Simulation summary

With r2SCAN+rVV10, we obtain for orthorhombic Sc2Hf3Ge4 (space group Pnma, #62) a compression modulus of 117 GPa. Calculations on orthorhombic Ti3Pd4 (space group Cmcm, #63) with r²SCAN yield a compression modulus of 167 GPa. Calculations on triclinic FeHf14ZrO32 (space group P1, #1) with r²SCAN yield a compression modulus of 205 GPa. Calculations on tetragonal Y2BiO (space group P4/nmm, #129) with r2SCAN+rVV10 yield a compression modulus of 89 GPa.